Calculations on the fluorine–fluorine complex (F_O–F_O) in α-quartz silicon(IV) oxide (lowest-energy configuration for each charge state) with DD-r2SCAN (remark: the pair may not be bound; not checked against measurements) yield a min eig(Pij), elastic dipole tensor, q = +2, EF − E_VBM = 0 (positive for expansion) of -8.0 eV, a middle principal elastic dipole moment at charge +2, Fermi level at VBM (sign convention: positive expands the crystal) of -3.4 eV and a most positive principal value of the elastic dipole tensor for charge state +2, Fermi level pinned at the VBM (positive for an expansive defect) of 2.1 eV.
With r2SCAN meta-GGA, we obtain for the vacancy–fluorine complex (V_O–F_O) in o-hafnium dioxide in #29 (in the energetically most favorable arrangement on its migration route) (remark: the pair may not be bound; a rival form or path lies close; not checked against measurements) a min eig(Pij), elastic dipole tensor, q = +3, EF − E_VBM = 0 (positive for expansion) of -3.7 eV, a middle principal elastic dipole moment at charge +3, Fermi level at VBM (sign convention: positive expands the crystal) of 4.7 eV and a most positive principal value of the elastic dipole tensor for charge state +3, Fermi level pinned at the VBM (positive for an expansive defect) of 7.4 eV.
With HSE06 hybrid DFT, we obtain for the silicon–oxygen complex (Si_N–O_N) in β-trisilicon tetranitride (lowest-energy configuration for each charge state) (remark: the supercell may bias an open shell's anisotropy; not checked against measurements) a min eig(Pij), elastic dipole tensor, q = -1, EF − E_VBM = 0 (positive for expansion) of 11.5 eV, a middle principal elastic dipole moment at charge -1, Fermi level at VBM (sign convention: positive expands the crystal) of 23.5 eV and a most positive principal value of the elastic dipole tensor for charge state -1, Fermi level pinned at the VBM (positive for an expansive defect) of 47.0 eV.
With r2SCAN meta-GGA, we obtain for interstitial hydrogen in bixbyite indium sesquioxide in #206 (lowest-energy configuration for each charge state) (remark: not checked against measurements) a min eig(Pij), elastic dipole tensor, q = +1, EF − E_VBM = 0 (positive for expansion) of 2.9 eV, a middle principal elastic dipole moment at charge +1, Fermi level at VBM (sign convention: positive expands the crystal) of 3.7 eV and a most positive principal value of the elastic dipole tensor for charge state +1, Fermi level pinned at the VBM (positive for an expansive defect) of 5.3 eV.